With Meep, on r²SCAN, we obtain for Ruddlesden–Popper bilayer strontium ruthenate (I4/mmm) an extinction ratio of the wire grid at 248 nm of 10.2 dB and a transmission of the wire grid at 248 nm of 65 %. With Meep, on r²SCAN with the gap of HSE06, we obtain for Sm6SbO12 (R-3) an extinction ratio of the wire grid at 248 nm of 0.3 dB and a transmission of the wire grid at 248 nm of 99 %.